Simulation summary

RbCl [Fm-3m], on the lattice of KCl by GW (G0W0@PBE) => calculated smallest direct gap 8.152 eV [lab value: unstrained RbCl (rocksalt, Fm-3m): band gap 8.2 eV (80 K, direct, Γ15(3/2)-Γ1 interband threshold, optical absorption)]
Sr2HfPbO6 [I4/m] by PBEsol => calculated smallest direct gap 2.384 eV